{"compound": "clean Ge(001)-2×1", "system": "reaction SiHCl3(g) → SiCl3* + H* (dissociative adsorption) at the two atoms of one dimer (bare Ge and bare Ge), 2.56 nm² cell", "method": "transition-state theory on rev-vdW-DF2//r2SCAN+rVV10", "remark": "r2SCAN+rVV10 missed its lab check on barriers", "log₁₀ of the rate of crossing the barrier from the gas, per free site, in s⁻¹, at p = 1 Torr and T = 300 °C": -0.9, "log₁₀ of the rate of crossing the barrier from the gas, per free site, in s⁻¹, at p = 1 Torr and T = 400 °C": -0.6, "log₁₀ of the rate of crossing the barrier from the gas, per free site, in s⁻¹, at p = 1 Torr and T = 500 °C": -0.3, "log10[k(300 °C)/s⁻¹], starting from the adsorbed state": 7.1, "log10[k(400 °C)/s⁻¹], starting from the adsorbed state": 7.9, "log10[k(500 °C)/s⁻¹], starting from the adsorbed state": 8.4}
{"compound": "bond scission in adsorbed AlH2(N(CH3)3) yielding the adsorbates AlH2 and N(CH3)3 on the Ni(111) facet", "method": "harmonic transition-state theory on optB88-vdW//rev-vdW-DF2", "remark": "the same calculation in rev-vdW-DF2 missed its lab check on barriers; only an estimate, as no saddle converged; a reactant or product has no intact minimum; further bonds break past the saddle", "log10 of the forward rate coefficient in s⁻¹ at 200 °C": 0.3, "log10 of the forward rate coefficient in s⁻¹ at 300 °C": 2.3, "log10 of the forward rate coefficient in s⁻¹ at 400 °C": 3.7}
{"compound": "NH3 adsorbed on a bare amorphous Al2O3 slab", "system": "molecularly adsorbed at 0.90 per nm²", "method": "HSE06-D3//r2SCAN+rVV10", "remark": "not checked against measurements; one small patch, and a learned potential made the glass", "adsorbate binding energy Eb (more negative = stronger binding) [eV]": -1.56}
{"compound": "atomic F adsorbed on Al-terminated RuAl(100) precovered with 11.2 F per nm²", "system": "periodic surface cell of 1.07 square nanometres", "method": "rev-vdW-DF2", "remark": "the surface itself rearranges; the layer rearranges into a higher form than its reference, and a lower one may exist", "net charge of the adsorbed species by Bader analysis [e]": -0.92, "work-function difference between the surface with and without the adsorbate [eV]": 0.10, "highest adsorbate normal-mode frequency (harmonic approximation) [cm^-1]": 397}